Simulation summary

TiNbRu2 (space group P4/mmm) | GGA-PBE | ΔEf: -0.4 eV atom⁻¹
ordered In0.5Al0.5P0.5As0.5 (space group P3m1) | PBE+D3 | ΔEf: -0.4 eV atom⁻¹
ordered Mg0.8Zn0.2O (space group R-3m) | GGA-PBEsol | ΔEf: -2.5 eV atom⁻¹
Cd3ZnO4 (space group C2/m) | MACE-MPA-0 (machine-learned potential) | ΔEf: -1.2 eV atom⁻¹
Ge2BC2 (space group I4/mmm) | GGA-PBEsol | ΔEf: 0.9 eV atom⁻¹
Fe7Pt8Co (space group Cmmm) | SevenNet-0 (machine-learned potential) | ΔEf: -0.2 eV atom⁻¹
Ba2ZrSnSe6 (space group P4/mmm) | SevenNet-l3i5 (machine-learned potential) | ΔEf: -1.2 eV atom⁻¹
Sn3HfF10 (space group Pmmm) | SevenNet-0 (machine-learned potential) | ΔEf: -2.7 eV atom⁻¹